We ran r2SCAN on Mo3Mg (Pm-3n, No. 223) (in the unit cell of Mo3Zn) and found that its average nearest-neighbor distance ⟨d_NN⟩ is 2.537 Å and its ⟨d_NN⟩ (Mg site, 12-fold coordination) is 2.755 Å.
We ran r2SCAN on BeCu2PbSe4 (Ama2, No. 40) and found that its density ρ is 6.071 g cm⁻³, its average nearest-neighbor distance ⟨d_NN⟩ is 2.363 Å, its a is 7.945 Å, its b-axis length is 7.975 Å and its unit cell dimension c is 11.38 Å.
When Ca2BaI6 (P-31m, No. 162) (at a pressure of 1 GPa) is calculated with HSE06, the theoretical bandgap energy is 4.3 eV.
When WAu5 (Cmmm, No. 65) is calculated with PBEsol, the average volume per atom is 17 Å3/atom.
When B2 ZnZr is calculated with TPSS, the density of states within about 0.2 eV of the Fermi energy is 0.280 states/eV per atom and the Fermi velocity averaged over the Fermi surface is 3.263 10⁵ m/s.
When La3Ga4 (Immm, No. 71) is calculated with r2SCAN, the formation energy from the elements is -0.7 eV per atom.
When ordered Ta0.5Nb0.5Co2Al (P4/mmm, No. 123) is calculated with HSE06, the theoretical bandgap energy is 0.0 eV.
We ran TASK on Cr4Al3 (I4/mmm, No. 139) (+0.8% (001) biaxial strain) (remark: doubtful) and found that its net magnetization is 0.1 μ_B/atom.
When LiAg2PSe4 (I-4) is calculated with r2SCAN, the effective mass of electrons is 0.21 m₀.
We ran PET-OMat-S (machine-learned potential) on YAgCuGa (F-43m, No. 216) and found that its aggregate compressional wave velocity V_P is 3.597 km s⁻¹, its shear sound speed (polycrystalline) is 1.196 km s⁻¹ and its Θ_D (elastic) is 153.6 K.
When Nb2Pt (I4/mcm, No. 140) is calculated with r2SCAN, the a is 6.389 Å, the unit cell dimension c is 5.205 Å, the density ρ is 11.91 g cm⁻³ and the average nearest-neighbor distance ⟨d_NN⟩ is 2.701 Å.
We ran PET-MAD-S 1.6 (machine-learned potential) on ordered Hf0.5Ti0.5SnS4 (C2/m, No. 12) (+2.4% (001) biaxial strain) and found that its average volume per atom is 24 Å3/atom.